First-principles data

NaGaGeO4 (I-4) / GGA-PBEsol / Debye temperature (elastic): 337.2 K